Simulation summary

According to r2SCAN+rVV10 with HSE06 band edges, In vacancy in monoclinic InSe (C2/m) (in the growth that favours it most) (remark: further charges may be stable) has a defect formation energy at the valence band maximum (q = +3) of 2.53 eV, a defect formation energy at the valence band maximum (q = +2) of 3.03 eV, a defect formation energy at the valence band maximum (q = +1) of 2.64 eV, a defect formation energy at the valence band maximum (q = 0) of 2.96 eV, a defect formation energy at the valence band maximum (q = -1) of 3.32 eV and a defect formation energy at the valence band maximum (q = -2) of 3.94 eV.
According to r2SCAN with HSE06 band edges, Na vacancy in K5Na3Mo4O16 (P1) (site 1a at 0.34 0.67 0.68) has a number of unpaired electrons per defect of charge +1 of 0.00, a number of unpaired electrons per defect of charge 0 of 1 and a number of unpaired electrons per defect of charge -1 of 0.00.
At the DFT-HSE06 level, N diffusing interstitially in rhombohedral TaLiO3 (+3 charge state) shows a migration barrier within the (0 0 1) plane of 0.95 eV.
According to DFT-r2SCAN, the Cl-Si pair (Cl_O–Si_Al) in sapphire (Al2O3) has a ΔE relative to the closest pair (lowest found, q = +2, d = 3.22 Å) of 0.00 eV, a ΔE relative to the closest pair (lowest found, q = +2, d = 3.43 Å) of 0.00 eV, a ΔE relative to the closest pair (lowest found, q = +2, d = 3.56 Å) of -0.03 eV, a ΔE relative to the closest pair (lowest found, q = +2, d = 3.86 Å) of -0.03 eV, a ΔE relative to the closest pair (lowest found, q = +2, d = 4.16 Å) of -0.12 eV and a ΔE relative to the closest pair (lowest found, q = +2, d = 4.33 Å) of -0.20 eV.
At the DD-RSH-CAM level, Ca on In's site in ZnInGaO4 (R3m) (remark: further charges may be stable) shows a trap level E_t − E_v (0/+) of 1.06 eV, a trap depth E_c − E_t (0/+) of 3.41 eV, a trap level E_t − E_v (-/0) of 1.60 eV and a trap depth E_c − E_t (-/0) of 2.87 eV.
According to r2SCAN+U, the (31-1) surface of nickel manganese oxide (Ni2Mn3O8) (C2/m) (outermost layer O, subsurface MnO2) has a surface energy of 1.23 J/m2.
At the r2SCAN with HSE06 band edges level, interstitial H in Tm6UO12 (R-3) (remark: further charges may be stable) shows a number of unpaired electrons per defect of charge +1 of 0.00 and a number of unpaired electrons per defect of charge 0 of 1.
At the DFT-HSE06 level, Si incorporated on the vanadium sublattice in V2O11Se2 (C2/c) shows a trap level E_t − E_v (2+/3+) of 0.48 eV, a trap depth E_c − E_t (2+/3+) of 3.25 eV, a trap level E_t − E_v (+/2+) of 1.77 eV, a trap depth E_c − E_t (+/2+) of 1.96 eV, a trap level E_t − E_v (0/+) of 1.91 eV and a trap depth E_c − E_t (0/+) of 1.83 eV.
According to DFT-r2SCAN, the (111) surface of barium titanium niobium oxide (Ba2TiNbO6) (Fm-3m) (outermost layer a half-occupied layer of Ti, subsurface BaO3) has a surface energy of 1.49 J/m2.
According to DFT-r2SCAN, the (11-20) surface of yttrium manganese gallium sulfide (Y3MnGaS7) (P63) (outermost layer Y, subsurface YS2) has a sphere-integrated magnetic moment of the topmost manganese atoms of 4.14 μ_B.
According to r2SCAN with HSE06 band edges, Fe incorporated on the Sc sublattice in calcium silver scandium sulfide (CaAgScS3) (P21/m) has a free-to-bound emission linewidth at 300 K (electron capture in charge state 0) of 0.36 eV.
At the DFT-r2SCAN level, the (10-11) surface of barium gallium nitride (Ba6Ga5N) (R-3c) (outermost layer a half-occupied layer of N, subsurface Ga) shows a scalar surface stress ½ Tr f (positive if tensile) of 0.3 N/m.
At the DFT-HSE06 level, the As-O pair (As_Si–O_i) in α-quartz SiO2 (P3221) shows a pairing energy (energy cost of separating the pair) for As_Si^+ + O_i^0 ⇌ (As_Si–O_i)^+ of 0.09 eV, a pairing energy (energy cost of separating the pair) for As_Si^+ + O_i^- ⇌ (As_Si–O_i)^0 of 1.96 eV and a pairing energy (energy cost of separating the pair) for As_Si^0 + O_i^- ⇌ (As_Si–O_i)^- of 3.54 eV.
At the DFT-r2SCAN level, GeSiO4(01-11) surface (P3121) (outermost layer a half-occupied layer of GeO2, subsurface GeO2 and Si) shows an outward displacement of the outermost Ge atoms relative to the slab centre of -0.33 Å.
According to DFT-r2SCAN, Fe2P-type Mn2P (P-62m) has a heat of formation of -0.54 eV atom⁻¹.
According to DFT-r2SCAN, intermetallic TiAuGa2(001) surface (P4/mmm) (outermost layer a half-occupied layer of Ga, subsurface TiAu) has a workfunction of 4.46 eV.
According to HSE06 on a learned potential's paths, La migration by the vacancy mechanism in La3Si2O8Cl (C2/c) (charge: 3, path: the easiest) has an activation barrier for hopping of 2.69 eV.
At the DFT-r2SCAN level, MgBF5(110) surface (C2/c) (outermost layer a half-occupied layer of F, subsurface B, a half-occupied layer of F and 2 F) shows a surface energy of 0.28 J/m2.
According to r2SCAN+U, the (001) surface of ScVO3 (Pnma) (ending in 2 O over O) has an outward displacement of the outermost O atoms relative to the slab centre of -0.18 Å.
According to DFT-HSE06, Ag migration by the interstitial mechanism in HfSiO4 (I41/amd) (zircon-type, charge 0, unpaired electrons: 1) has a migration barrier height along [0 0 1] of 0.08 eV.
At the DFT-HSE06 level, a randomly substituted solid solution of V0.75Ga1.25O3 (C2/c) shows a calculated VBM–CBM gap of 2.79 eV.
At the DFT-r2SCAN level, a randomly substituted solid solution of Al2.5Co1.5C3 (R-3m) (remark: One of its two starts of the spins gave no result, and may have been far lower, so its energies are only upper limits) shows an atomic volume of 10.8 Å³/atom.
According to DFT-r2SCAN, Si3C(101) surface (P-4m2) (outermost layer Si, subsurface Si and SiC) has a workfunction of 4.61 eV.
According to DFT-r2SCAN, a randomly substituted solid solution of Sn0.619S0.381O2 (P42/mnm) (remark: The cell didn't keep the structure that is given, since its atoms moved up to 1.0 Å from their sites, so its values are those of a distorted form; Its mixing energy is beyond any such alloy's, so the calculation probably failed) has a heat of formation of -1.37 eV atom⁻¹.
According to r2SCAN with HSE06 band edges, a native Ge interstitial in K2NiF4-type Ca2GeO4 (I4/mmm) has a trap level E_t − E_v (2-/-) of 4.05 eV and a trap depth E_c − E_t (2-/-) of 1.03 eV.
According to DFT-HSE06, the Cl-vacancy pair (Cl_C–V_Si) in 4H-SiC has a total magnetic moment in charge state 0 of 1 μ_B and a total magnetic moment in charge state -1 of 0 μ_B.
At the DFT-HSE06 level, W on Ta's site in M'-YTaO4 (P2/c) shows a trap level E_t − E_v (0/+) of 3.70 eV, a trap depth E_c − E_t (0/+) of 1.98 eV, a trap level E_t − E_v (-/0) of 4.61 eV, a trap depth E_c − E_t (-/0) of 1.06 eV, a trap level E_t − E_v (3-/-) of 5.59 eV and a trap depth E_c − E_t (3-/-) of 0.08 eV.
At the r2SCAN+rVV10 with HSE06 band edges level, N incorporated on the Se sublattice in As2Se3 (Pnma) (site 4c at 0.21 0.25 0.31, in the growth that favours it most) (remark: further charges may be stable; The perfect crystal gains by a distortion that a defect or a carrier set off in another calculation, so it is probably unstable at 0 K, and these numbers are for the undistorted form) shows a defect formation energy at the valence band maximum (q = +1) of 2.87 eV and a defect formation energy at the valence band maximum (q = -1) of 3.02 eV.
According to r2SCAN+U, MnBiGeO5(001) surface (C2/c) (outermost layer a half-occupied layer of Mn, subsurface O) has a surface energy of 0.90 J/m2.
According to r2SCAN+U+rVV10, the (021) surface of MnC6O6N2H6S2F6 (P-1) (ending in ON over F, from the bulk band edges) has an ionization energy of 6.97 eV.
At the DFT-r2SCAN level, CaSr2TeO6(010) surface (P21/c) (outermost layer O, subsurface O and SrO) shows an outward displacement of the outermost O atoms relative to the slab centre of -0.34 Å.
At the DFT-HSE06 level, Na on Cu's site next to interstitial H in Cu2O (Pn-3m) (remark: shallow levels aren't counted) shows a most positive stable net charge of 1 e.